{"compound": "pristine Cu(111)", "system": "Cl atom (bonded to 3 Cu of the surface) of reacted ClF (split into F (on Cu) and Cl (on Cu)), surface coverage 1.14 nm⁻²", "method": "RPBE ΔSCF on r2SCAN+rVV10 geometries", "remark": "its lab check passed, but had no case like this; other products may be lower", "Cl 2p3/2 core-level binding energy relative to EF (calibrated against one experimental peak) [eV]": 198.37}
{"compound": "bare W(100) surface", "system": "one impact of a neutral 8 eV He atom, normally incident, aimed 1.81 Å from one top-layer W atom and 1.89 Å from another, substrate temperature 0 K, depths relative to the highest substrate atom, negative above it", "method": "r2SCAN molecular dynamics", "remark": "one trajectory, not a mean", "projectile–nearest-atom separation at 26.5 fs [Å]": 1.55, "projectile–nearest-atom separation at 33.8 fs [Å]": 1.41, "projectile–nearest-atom separation at 45.9 fs [Å]": 1.79, "projectile–nearest-atom separation at 55.9 fs [Å]": 2.28, "projectile–nearest-atom separation at 60 fs [Å]": 2.67, "projectile–nearest-atom separation at 67.7 fs [Å]": 3.60}
{"compound": "amorphous As2Se3", "system": "reaction As-Se + H2O → As-OH + H-Se of one molecule with one As-Se bond, at one 2.52 Å bond picked for a low transition state, with the attacked As bonded to 3 Se, and the leaving Se to 2 As at an angle of 87° to the bond", "method": "rev-vdW-DF2 on r2SCAN+rVV10 geometries", "remark": "barely checked against measurements; a learned potential made the glass; probably about 0.2 eV too low, to judge by coupled cluster on molecules; includes a lasting rearrangement of the glass", "barrier height ΔE‡ relative to the infinitely separated molecule and glass [eV]": 0.55}
{"compound": "a-ZrO2/a-SiO2 interface with a nearby oxygen vacancy", "system": "1.2 Å into the amorphous ZrO2 from interface 1, total charge +1, reaction: H in the O vacancy → the vacancy + H on a nearby anion", "method": "r2SCAN + harmonic transition-state theory", "remark": "one path at one site in one model; an end point may not be fully relaxed; may include a change elsewhere in the stack; more than one step, with one saddle converged; the path dips below its start; only H's modes are counted; no tunnelling; not checked against measurements", "H/D KIE for the forward step at 125 °C": 1.7, "H/D KIE for the forward step at 400 °C": 1.5}